Calculated properties

compound  case  theory  remark  initial-state part of the Mo 3d5/2 shift (relative to Mo bonded to 2 O and 2 Cl in gaseous MoO2Cl2) [eV]
hydroxylated hexagonal La2O3(0001), with 10.0 OH per nm²  Mo atom (bonded to 2 O and 2 Cl, and to 2 O of the surface) of intact adsorbed MoO2Cl2, coverage 0.83 per nm²  r2SCAN ΔSCF on r2SCAN+rVV10 geometries  not checked against measurements; one of several forms of this termination; the surface is metastable, as it has a lower form; partly dissociated, with a bond stretched by over 18%; a bond of the surface opens; less sure for a transition metal in a compound  -2.03